Calculated properties

HSE06 gives O_i-Cl_O in corundum (Al2O3) (charge 0, spin 1/2, about C1 symmetry, nucleus: O with 3 Al at 1.81 to 1.98 Å and 1 O at 1.86 Å, part of the defect, 1.86 Å from the atom with the most spin) (remark: this charge is never the stable one) a ¹⁷O A-tensor eigenvalue of smallest magnitude of 11.8 MHz, a ¹⁷O HFC principal value A_ii (second largest in magnitude) of 12.5 MHz, a largest-magnitude principal value of the ¹⁷O hyperfine tensor of -233 MHz and a core spin-polarisation contribution to A_iso(¹⁷O) of 69.1 MHz.